Simulation summary

## amorphous ZrO2–crystalline W3TiN4 interface
DFT (r2SCAN) results
remark: a learned potential made the glass; this method failed its lab check
effective work function: 3.845 eV

## amorphous HfO2–crystalline RuTi interface, interfacial oxygen 7 nm⁻²
DFT (r2SCAN) results
remark: a learned potential made the glass; this method failed its lab check
effective work function: 4.304 eV

## amorphous HfO2–Tl3Ta interface
DFT (r2SCAN) results
remark: a learned potential made the glass; this method failed a lab check: effective work function on HfO₂
effective work function: 3.859 eV

## amorphous HfO2–crystalline Ni interface
DFT (r2SCAN) results
remark: a learned potential made the glass; this method failed its lab check
effective work function: 4.532 eV